DFT results

- Rb₂TaSCl₅ [I4mm, no. 107]: PET-OMAD-S (machine-learned potential) incompressibility 13 GPa
- FeCoSn4 [I422]: BEEF-vdW density of states N(E) averaged over approximately E_F ± 0.4 eV 0.766 states/eV per atom, degree of spin polarisation around E_F -36.88 %, largest local magnetic moment (spin contribution) 2.018 Bohr magnetons